Computed values

[hybrid DFT (HSE06)] Cd4 Fe1 O1 Se4 in I-4 (remark: doubtful): calculated E_gap = 1.12 eV
[HISS] intermetallic HfZrAg₂, slab model of the (110) surface, t ≈ 7 Å, outermost Zr atoms replaced with Lu: calculated E_gap = 0.00 eV
[DFT (LDA)] Cs2TlVSe4 in I-42m, (001) surface, 11.5 Å film: calculated E_gap = 0.63 eV
[hybrid DFT (HSE06)] Zn3Se2Te in P31m: calculated E_gap = 1.93 eV
[hybrid DFT (HSE06)] celestine (SrSO₄) in Pnma, (001) surface plane, 10.3 Å thick film: calculated E_gap = 6.81 eV
[hybrid DFT (HSE06)] scandium platinum selenide Sc₂Pt₂Se₇ in Fd-3m: calculated E_gap = 0.17 eV
[HSE12s] thallium manganese chloride TlMnCl₃ in Pnma, (001) surface plane, 14.4 Å thick film: calculated E_gap = 3.77 eV
[HISS] SrAu2SiSe4 in I222: calculated E_gap = 2.08 eV
[HISS] K1 La1 Mn1 O5 Y1 in Imm2 (remark: doubtful): calculated E_gap = 1.98 eV
[HISS] (010)-oriented Ge2 Ni2 Pd4 Si1 surface in Amm2, 21.7 Å thick film: calculated E_gap = 0.00 eV
[hybrid DFT (HSE06)] (110)-oriented intermetallic NiBi₂ surface in Pa-3, 4.6 Å thick film (remark: doubtful): calculated E_gap = 0.28 eV
[hybrid DFT (HSE06)] (010)-oriented intermetallic Hf₂CoAu surface in P2₁/m, 6.2 Å thick film: calculated E_gap = 0.00 eV
[DFT (PBEsol)] manganese aluminum oxide Mn₂AlO₆, slab model of the (10-10) surface, thickness: approx. 8 Å, indexing: ordered cell, substitution: Fe for outermost Mn: calculated E_gap = 0.00 eV
[vdW-DF-C09] barium tantalum oxide BaTa₄O₆ in P4/mmm: calculated E_gap = 0.00 eV
[sX-LDA] (0001)-oriented B1 Mg3 N3 surface in P6₃/m, 8.9 Å thick film: calculated E_gap = 2.57 eV
[HISS] (110)-oriented C3 N2 Zr8 surface in C2/m, 11.1 Å thick film: calculated E_gap = 0.00 eV